monoclinic InSCl (P21/c) by r²SCAN+rVV10 => mean Bader basin volume (In) 15.2 Å³, mean Bader basin volume (S) 29.1 Å³, mean Bader basin volume (Cl) 29.0 Å³
orthorhombic CuCrHfSe4 (Imma) by DFT (r2SCAN) => mean Bader basin volume (Cu) 15.3 Å³, mean Bader basin volume (Cr) 11.0 Å³, mean Bader basin volume (Hf) 13.1 Å³, mean Bader basin volume (Se) 28.1 Å³
orthorhombic SrBi2S4 (Pnma) by r²SCAN+rVV10 => mean Bader basin volume (Sr) 18.9 Å³, mean Bader basin volume (Bi) 21.9 Å³, mean Bader basin volume (S) 29.3 Å³
cubic KYb3F10 by DFT (r2SCAN) => mean Bader basin volume (K) 18.6 Å³, mean Bader basin volume (Yb) 11.4 Å³, mean Bader basin volume (F) 13.1 Å³